{"compound": "Rb2LiIrO6", "space_group": "Fm-3m", "method": "HSE06", "calculated E_g (direct) [eV]": 1.248, "median optical transition energy [eV]": 2.946}
{"compound": "K2SrCdBiSb", "space_group": "I212121", "method": "r²SCAN", "isotropic shear modulus μ (Hill approximation) [GPa]": 10.82, "E_Hill [GPa]": 27.54, "VRH Poisson's ratio": 0.272, "longitudinal sound speed in the polycrystalline material [km/s]": 2.788, "aggregate shear-wave velocity V_S [km/s]": 1.560}